Computed values

GeSi<sub>7</sub> (R3), (0001) biaxial strain, ε = -0.5% / PET-OMAD-S (machine-learned potential) / strain energy: 0.370 meV/atom / mean biaxial stress (tension positive): -0.612 GPa
Sn<sub>5</sub>Cu<sub>6</sub> (C2/c), (001) biaxial strain, ε = +1.5% / MACE-MPA-0 (machine-learned potential) / strain energy: 2.769 meV/atom / mean biaxial stress (tension positive): 1.575 GPa
TlI, two-dimensional crystal, strained +3% along both in-plane axes / SCAN / strain energy: 9.755 meV/atom / average in-plane stress σ<sub>2D</sub> (+ tensile, − compressive): 0.785 N/m
cristobalite-type BPO4 (I-4), +1.6% biaxial strain in the (001) plane, other dimensions held / PBEsol / strain energy: 1.086 meV/atom / mean biaxial stress (tension positive): 1.627 GPa